{"formula": "(110)-oriented BaCrF₈Sr₂ surface", "sg": "P1̄, triclinic", "case": "slab thickness = 3.5 Å", "xc": "r2SCAN+rVV10", "largest spin moment on one atom [μB]": 3.243}
{"formula": "KRuO4", "sg": "I41/a", "case": "Rb substituting for K, 1 in 4", "xc": "r²SCAN", "substitution energy [eV]": 0.06}
{"formula": "ordered PtSSe₀.₈Te₀.₂", "sg": "P3m1, trigonal", "xc": "GGA-PBEsol", "density of states within about 0.4 eV of the Fermi level [states/eV per atom]": 0.262}
{"formula": "(110)-oriented ordered Hf₀.₅Zr₂.₅Ru₂ surface", "sg": "P4/mmm, tetragonal", "case": "slab thickness = 6.9 Å", "xc": "HSE", "remark": "doubtful: it includes the strain energy of another functional's geometry", "surface energy [J/m²]": 2.20}
{"formula": "chalcopyrite As₂GeZn", "case": "substitutional Cr on the Ge site, 1 out of 8", "xc": "r²SCAN", "substitution energy [eV]": 0.79}
{"formula": "PbGe2F6", "sg": "C2/m", "case": "(010) surface, 13.9 Å film", "xc": "r²SCAN", "electron affinity [eV]": 2.22}
{"formula": "Y2FeIr4P3", "sg": "P-4m2", "case": "Ni substituting for Fe, 1 in 4", "xc": "HSE", "density of states within about 0.4 eV of the Fermi level [states/eV per atom]": 0.203, "spin polarisation near the Fermi level [%]": 1.01, "net spin moment of the cell [μB]": 9.625, "largest spin moment on one atom [μB]": 3.197}
{"formula": "Ge₃La₂MnRh₄", "sg": "P4̄m2, tetragonal", "case": "neutral Rh monovacancy (site 3 of 3), calculated in a cell of 30 atoms", "xc": "HSE", "remark": "not the ground state", "density of states within about 0.4 eV of the Fermi level [states/eV per atom]": 0.420, "spin polarisation near the Fermi level [%]": -2.12, "net spin moment of the cell [μB]": 12.55, "largest spin moment on one atom [μB]": 4.350}
{"formula": "O₃PbZr", "sg": "R3̄, rhombohedral", "xc": "r2SCAN+rVV10", "remark": "doubtful: it includes the strain energy of another functional's geometry", "energy of formation [eV per atom]": -2.76}
{"formula": "SiTi₂", "sg": "P31m, trigonal", "case": "neutral interstitial H, 27-atom simulation cell, Si-rich chemical potentials", "xc": "LDA", "remark": "doubtful: it includes the strain energy of another functional's geometry", "defect formation energy [eV]": -0.89}
{"formula": "(100)-oriented GdMn₂Si₂ surface", "sg": "I4/mmm, tetragonal", "case": "slab thickness = 7.7 Å", "xc": "PBEsol+DMFT", "largest lasting moment of a d shell in the paramagnet [μB]": 2.937, "largest instantaneous moment of a d shell [μB]": 3.208}
{"formula": "In3GaSb4", "sg": "Pm-3m", "xc": "SevenNet-0 (machine-learned potential)", "elastic Debye temperature [K]": 179.6}
{"formula": "Ba3SiO5", "sg": "I4/mcm", "case": "Bi substituting for Ba (10-fold site), 1 in 12", "xc": "HSE", "theoretical widest gap near the Fermi level [eV]": 1.717, "theoretical gap between filled and empty levels [eV]": 1.717, "net spin moment of the cell [μB]": 1}
{"formula": "(010)-oriented ordered In₀.₇₅Ga₀.₂₅P₀.₇₅Sb₀.₂₅ surface", "sg": "Amm2, orthorhombic", "case": "slab thickness = 20.9 Å", "xc": "GGA-PBEsol", "ionization potential [eV]": 4.55}
{"formula": "Lu₆O₁₂Ru", "sg": "R3̄, rhombohedral", "case": "neutral interstitial Li, calculated in a cell of 38 atoms", "xc": "HSE12s", "net spin moment of the cell [μB]": 5, "largest spin moment on one atom [μB]": 2.016}
{"formula": "(0001)-oriented Fe₆Ga surface", "sg": "R3̄m, rhombohedral", "case": "slab thickness = 5.7 Å", "xc": "GGA-PBEsol", "density of states within about 0.2 eV of the Fermi level [states/eV per atom]": 0.824, "spin polarisation near the Fermi level [%]": -13.80, "largest spin moment on one atom [μB]": 2.917}
{"formula": "(001)-oriented Ca₃N₂ surface", "sg": "C2/m, monoclinic", "case": "slab thickness = 15.1 Å", "xc": "r²SCAN", "surface energy [J/m²]": 1.65}
{"formula": "MnPt3Cu", "sg": "Cmcm", "case": "(001) surface, 7.7 Å film", "xc": "r2SCAN+rVV10", "remark": "not the ground state", "density of states within about 0.2 eV of the Fermi level [states/eV per atom]": 0.635, "spin polarisation near the Fermi level [%]": 13.59, "largest spin moment on one atom [μB]": 4.354}
{"formula": "SrPt2Si", "sg": "P6222", "case": "(11-20) surface, 7.2 Å film", "xc": "r2SCAN+SOC", "theoretical band gap [eV]": 0.00}
{"formula": "Ba10Sr5O13Br2", "sg": "P1", "case": "far pair", "xc": "r²SCAN", "interaction energy of the pair (negative for attraction) [eV]": 0.167}
{"formula": "(112̄0)-oriented Al₂In₂NP₃ surface", "sg": "P3m1, trigonal", "case": "slab thickness = 5.8 Å", "xc": "HSE", "electron affinity [eV]": 4.00}
{"formula": "Al₃Ca₃PtSn₂", "sg": "P6̄2m, hexagonal", "xc": "HSE", "remark": "doubtful: it includes the strain energy of another functional's geometry", "energy of formation [eV per atom]": -0.71}
{"formula": "(100)-oriented AlSb surface", "sg": "P4₂/mnm, tetragonal", "case": "slab thickness = 11.2 Å", "xc": "r2SCAN+D3(BJ)", "ionization potential [eV]": 5.19, "expt.": "AlSb (phase not stated): ionisation energy = 5.22 eV (photothreshold)"}
{"formula": "orthorhombic BeSiN2", "sg": "Pna21", "case": "(100) surface, 7.5 Å film", "xc": "GGA-PBEsol", "electron affinity [eV]": 3.35}
{"formula": "(100)-oriented CrO₄Pd surface", "sg": "Cmmm, orthorhombic", "case": "slab thickness = 9.4 Å", "xc": "r²SCAN", "theoretical band gap [eV]": 0.00}
{"formula": "MoSi₂TiV₂", "sg": "Pm, monoclinic", "xc": "BEEF-vdW", "density of states within about 0.4 eV of the Fermi level [states/eV per atom]": 0.759}
{"formula": "ordered Hf₀.₇₅Zr₀.₂₅C", "sg": "P4/mmm, tetragonal", "case": "neutral C monovacancy (next to 5 Hf and 1 Zr), calculated in a cell of 32 atoms", "xc": "r2SCAN+SOC", "density of states within about 0.4 eV of the Fermi level [states/eV per atom]": 0.175}
{"formula": "PtS₂SnTe₂", "sg": "Imm2, orthorhombic", "xc": "optPBE-vdW", "density of states within about 0.4 eV of the Fermi level [states/eV per atom]": 0.285}
{"formula": "(001)-oriented O₂Ti surface", "sg": "Pnma, orthorhombic", "case": "slab thickness = 13.6 Å", "xc": "GGA-PBEsol", "electron affinity [eV]": 3.97, "expt.": "O2Ti (rutile, P42/mnm): electron affinity = 4 eV"}
{"formula": "(100)-oriented ordered Ga₀.₂Al₀.₈As₀.₂Sb₀.₈ surface", "sg": "Imm2, orthorhombic", "case": "slab thickness = 8.6 Å", "xc": "HSEsol", "electron affinity [eV]": 4.01}
{"formula": "CaH₂O₂", "sg": "P3̄m1, trigonal", "case": "neutral O monovacancy, calculated in a cell of 45 atoms", "xc": "HSE", "theoretical widest gap near the Fermi level [eV]": 5.582, "theoretical gap between filled and empty levels [eV]": 5.582}
{"formula": "CuPd₅Se₈", "sg": "I4̄m2, tetragonal", "case": "neutral Cu antisite on the Pd site (6-fold site), calculated in a cell of 28 atoms", "xc": "BEEF-vdW", "density of states within about 0.4 eV of the Fermi level [states/eV per atom]": 0.545}